Calculated properties

| compound | system | method | remark | result |
|---|---|---|---|---|
| V_O + 2 N (replacing 2 O beside the vacancy) near the a-InGaZnO4/a-SiO2 interface (model no. 2) | 0.5 Å deep in a-InGaZnO4, measured from interface 2 | HISS | one site in one model; shallow levels aren't counted; involves a charge at which two N have bonded as N2 or its anion; the defect moves or rebonds away from this site; a nearby site is lower; a lower state of another sort isn't counted; includes a wider rearrangement of the stack | stable defect charge at E_F − E_V = 0, with E_V that of a-InGaZnO4 6 e |
| defect complex of Al_Ga and F near the interface of amorphous HfO2 on amorphous InGaZnO4 | 2.9 Å deep in a-InGaZnO4, measured from interface 1 | HISS | one site in one model; shallow levels aren't counted; its depth differs with its charge | stable defect charge at E_F − E_V = 0, with E_V that of a-InGaZnO4 1 e; stable defect charge for the Fermi level at the bottom of the conduction band of amorphous InGaZnO4 -1 e |